DFT results

hydroxylated α-Al2O3(0001) surface with 15.3 bridging OH groups per nm², Al atom (in C2H5Al; bonded to C, and to 3 O of the surface) of the adsorbed product of the step O-H* + O-AlEt2* → (O)2AlEt* + C2H6 (earlier: AlEt3 monomer binds at O-H and loses Et as C2H6), areal coverage of 0.73 per square nanometer by HSE06 ΔSCF on r²SCAN+rVV10 geometries (remark: its lab check passed, but had no case like this; its calibration, in a metal, may not carry over; the product may have lower forms) → BE(Al 2p3/2) relative to E_vac of the surface prior to adsorption (single-line experimental calibration) 77.23 eV
bare RuAl(110), surface Al atom (bonded to 6 Ru and 3 Al, and to O of the adsorbate; level with the adsorbate-free surface's top heavy atom) beside reacted HCOOH (split into CHO2 (on Al and Ru) and H (on Ru)), coverage 1.00 per nm² by PBEsol ΔSCF on r²SCAN+rVV10 geometries (remark: its lab check passed, but had no case like this; its calibration, in a metal, may not carry over; other products may be lower) → binding energy Eb of the aluminum 2p3/2 level with respect to the Fermi energy after calibration to one experimental line 72.36 eV
clean NiAl(110), surface Al atom (bonded to 6 Ni and 2 Al, and to O of the adsorbate; 0.2 Å above the adsorbate-free surface's top heavy atom; one of 2 alike) beside intact adsorbed MoO2Cl2, areal coverage of 1.08 per square nanometer by r²SCAN ΔSCF on r²SCAN+rVV10 geometries (remark: its lab check passed, but had no case like this; its calibration, in a metal, may not carry over) → binding energy Eb of the aluminum 2p3/2 level with respect to the Fermi energy after calibration to one experimental line 72.84 eV